According to r2SCAN and r2SCAN+rVV10, SmKTe2 (space group R-3m, #166) has a static k value of 12.5.
According to r2SCAN+U, VSrF6 (space group P-1, #2) has a theoretical E_g of 1.36 eV.